Computed values

hybrid DFT (HSE06) gives Sr2Cu2S3 in C2/m a calculated lowest direct bandgap of 2.39 eV and a calculated Eg (with SOC) of 2.39 eV.
hybrid DFT (HSE06) gives C13H19NO2 in P-1 a calculated lowest direct bandgap of 4.37 eV and a calculated Eg (with SOC) of 4.37 eV.
hybrid DFT (HSE06) predicts that Sr2YPuO6 in P21/c has a calculated lowest direct bandgap of 3.11 eV.
GW (G0W0@r²SCAN) gives InAlN2 in Pna21 a calculated lowest direct bandgap of 3.07 eV, a quasiparticle weight at the valence band maximum of 0.77, a renormalisation factor Z at the conduction-band minimum of 0.81, a calculated Eg (with SOC) of 3.07 eV and a calculated direct gap Eg,dir with spin-orbit coupling included of 3.07 eV. Experiment gives Al0.5In0.5N (alloy, wurtzite, P63mc) an optical gap of 2.56 eV (film, sputtered on sapphire, degenerate n-type 10^20-10^21 cm-3, Burstein-Moss shifted).
hybrid DFT (HSE06) gives BaAg2GeSeS3 in Cm a calculated lowest direct bandgap of 1.88 eV and a calculated Eg (with SOC) of 1.43 eV.
hybrid DFT (HSE06) gives C11H10Cl2N2O4 in P-1 a calculated lowest direct bandgap of 3.25 eV and a calculated Eg (with SOC) of 3.23 eV.
DFT (r2SCAN) gives Sr2NpO5(OH) in P1 a calculated lowest direct bandgap of 1.47 eV and a calculated Eg (with SOC) of 1.11 eV.
hybrid DFT (HSE06) predicts that HfTe3O8 in Ia-3 has a calculated lowest direct bandgap of 5.23 eV, a calculated Eg (with SOC) of 5.08 eV and a calculated direct gap Eg,dir with spin-orbit coupling included of 5.08 eV.
hybrid DFT (HSE06) gives K2BaUF8 in I-4m2 a calculated lowest direct bandgap of 3.46 eV.
hybrid DFT (HSE06) predicts that calcium fluosilicate in Fm-3m has a calculated lowest direct bandgap of 9.72 eV and a calculated Eg (with SOC) of 9.71 eV.
hybrid DFT (HSE06) predicts that CsK2VF6 in P21/c has a calculated lowest direct bandgap of 3.73 eV.
r²SCAN+rVV10 predicts that CsAg3HfS4 in P-43m has a calculated lowest direct bandgap of 2.34 eV and a calculated Eg (with SOC) of 1.53 eV.
hybrid DFT (HSE06) predicts that RbK2Tl2Cl5 in Immm has a calculated lowest direct bandgap of 4.30 eV, a calculated Eg (with SOC) of 3.90 eV and a calculated direct gap Eg,dir with spin-orbit coupling included of 3.90 eV.
hybrid DFT (HSE06) gives Sr3USc2P6 in C2/m a calculated lowest direct bandgap of 1.44 eV, a calculated Eg (with SOC) of 1.13 eV and a calculated direct gap Eg,dir with spin-orbit coupling included of 1.45 eV.
hybrid DFT (HSE06) predicts that RbTe3 in C2/m has a calculated lowest direct bandgap of 0.57 eV, a calculated Eg (with SOC) of 0.21 eV and a calculated direct gap Eg,dir with spin-orbit coupling included of 0.51 eV.
hybrid DFT (HSE06) predicts that C6H10N20O6 in P-1 has a calculated lowest direct bandgap of 2.73 eV and a calculated Eg (with SOC) of 2.71 eV.